DFT results

Task: estimate the DFT (PBEsol) result for Mg2PbZrO6 (Fm-3m).
Answer: calculated band gap 0.69 eV

Task: estimate the DFT (PBE) result for Sc$_{2}$TaNbN$_{4}$ (P3m1, #156) (30% unlike-species pairs, P3m1 ordering).
Answer: volume 11.0 Å³ per atom

Q: What does DFT (PBEsol) give for SiO$_{2}$ (silicon(IV) oxide) (P1, #1)?
A: The longest distance from O to its first shell of neighbours is 1.645 Å.

Task: estimate the LDA (VWN) result for ZrCl (zirconium(I) chloride) (R-3m, #166) (remark: doubtful).
Answer: density of states within about 0.2 eV of the Fermi level 0.248 states/eV per atom

Q: What does SevenNet-l3i5 (machine-learned potential) give for TaMoN$_{2}$ (P-3m1, #164)?
A: The volume is 10.9 Å³ per atom.

Q: What does PET-MAD-S 1.6 (machine-learned potential) give for ordered Hf$_{0.5}$Zr$_{0.5}$N (P4/mmm, #123) (constrained to the HfTiN$_{2}$ lattice) (remark: without LO-TO splitting)?
A: The top optical phonon is 586 cm⁻¹.

Q: What does DFT-LDA give for ordered Mg$_{0.5}$Zn$_{0.5}$O (P4/mmm, #123) ([100] axis strained by +2%, remaining dimensions unchanged)?
A: The calculated band gap is 1.61 eV.
When Mg0.5Zn0.5O (alloy) is measured, the band gap is 4.5 eV (film, metastable solid solution).

Task: estimate the DFT (PBE) result for La2FeAlO6 (R-3) (-4.5% uniaxial strain along [0001]).
Answer: net moment 0.46 μB per atom